DFT results

Na2ScCl5 (space group P4/mmm); PBEsol (remark: without LO-TO splitting); highest-frequency Γ mode without LO–TO splitting: 383 cm-1